First-principles data

compound & space group & case & functional & result \\
\hline
delafossite CoO$_{2}$Pd & - & substitutional Au on the Co site, substituted fraction x = 1/7 & r2SCAN & density of states within about 0.4 eV of the Fermi level 0.378 states/eV per atom \\
Sn3P2Se6 & P-3 & - & PBE0 & calculated band gap 1.08 eV \\
Nb$_{2}$Pd$_{9}$Y & #123 & - & optB88-vdW & density of states within about 0.4 eV of the Fermi level 0.928 states/eV per atom \\
Br$_{3}$IPdRb$_{2}$ & #38 & - & DD-RSH-CAM & calculated band gap 4.04 eV \\